First-principles data

Within MACE-MPA-0 (machine-learned potential), Sc4In3AlN8 (#160) is found to have a G_Hill of 110.9 GPa, an E_Hill of 278.5 GPa, an elastic stiffness coefficient c11 of 366.5 GPa, an elastic stiffness coefficient c12 of 131.1 GPa, an elastic stiffness coefficient c13 of 88.89 GPa and an elastic stiffness coefficient c33 of 363.0 GPa. MgLuNO (P4/mmm) was studied in SevenNet-l3i5 (machine-learned potential), where its G_Hill equals 109.1 GPa, its E_Hill equals 267.4 GPa, its elastic stiffness coefficient c11 equals 296.2 GPa, its elastic stiffness coefficient c12 equals 85.48 GPa, its elastic stiffness coefficient c13 equals 87.41 GPa and its elastic stiffness coefficient c33 equals 349.1 GPa. Zr2TiGe2 (P4/mbm) was studied in PET-MAD-S 1.6 (machine-learned potential), where its G_Hill equals 73.18 GPa, its E_Hill equals 179.6 GPa, its elastic stiffness coefficient c11 equals 210.8 GPa, its elastic stiffness coefficient c12 equals 65.32 GPa, its elastic stiffness coefficient c13 equals 65.13 GPa and its elastic stiffness coefficient c33 equals 177.4 GPa. Within PET-OMat-S (machine-learned potential), Cd2Ge2PBiAs2 (C2) is found to have a G_Hill of 22.29 GPa, an E_Hill of 57.69 GPa, a highest Γ-point phonon frequency of the simulation cell of 322.3 cm⁻¹, a ΔH_mix relative to Cd2Ge2PAs3 (C2) and Cd2Ge2PBi3 (C2) of 13.13 meV per atom, a Poisson's ratio (Hill) of 0.294 and a polycrystalline P-wave velocity of 3.662 km s⁻¹. Within EAM (force field), Fe2PtCo5Ni (#8) is found to have a G_Hill of 46.61 GPa, an E_Hill of 128.4 GPa, a highest Γ-point phonon frequency of the simulation cell of 298.7 cm⁻¹, a ΔH_mix relative to Fe2PtNi6 (C2/m) and Fe2PtCo6 (C2/m) of -0.038 meV per atom, a Poisson's ratio (Hill) of 0.377 and a polycrystalline P-wave velocity of 4.705 km s⁻¹. Within MACE-MPA-0 (machine-learned potential), Y3Ag2Al7 (R-3m) is found to have a G_Hill of 47.45 GPa, an E_Hill of 119.5 GPa, an elastic stiffness coefficient c11 of 146.8 GPa, an elastic stiffness coefficient c12 of 47.91 GPa, an elastic stiffness coefficient c13 of 50.22 GPa and an elastic stiffness coefficient c33 of 154.5 GPa. Ti3MoSi4 (#36) was studied in MACE-MPA-0 (machine-learned potential), where its G_Hill equals 82.61 GPa, its E_Hill equals 209.3 GPa, its Poisson's ratio (Hill) equals 0.267, its polycrystalline P-wave velocity equals 7.181 km s⁻¹, its polycrystalline transverse sound velocity equals 4.048 km s⁻¹ and its elastic Debye temperature θ_D equals 549.9 K. GaAl4PAs4 (Imm2) was studied in PET-MAD-S 1.6 (machine-learned potential), where its G_Hill equals 41.38 GPa, its E_Hill equals 103.5 GPa, its Poisson's ratio (Hill) equals 0.251, its empirically predicted hardness H_V equals 6.248 GPa, its polycrystalline P-wave velocity equals 5.746 km s⁻¹ and its polycrystalline transverse sound velocity equals 3.313 km s⁻¹.